DFT results

| Crystal | Space group | Case | Functional | Result |
|---|---|---|---|---|
| niobium vanadium tungsten carbide Nb2VWC3 | R3m, No. 160 | (11-20)-oriented surface, 6.1 Å film | r2SCAN+SOC | density of states within about 0.2 eV of the Fermi level 0.507 states/eV per atom |
| Cd3SnSe4 | P4/mmm | neutral Se vacancy (next to 2 Cd and 4 Sn), 32-atom cell, from the pure elements | r²SCAN | formation energy 1.95 eV |
| Cs2PbBrI3 | Immm | - | HSE06 | formation energy -1.42 eV/atom |
| MgGeAs2 | I-42d, No. 122 | vanadium substituting for Ge, 1 in 8 | PBEsol+SOC | net spin moment of the cell 0.999 μB; largest spin moment on one atom 1.027 μB; largest orbital moment on one atom, in size 0.019 μB |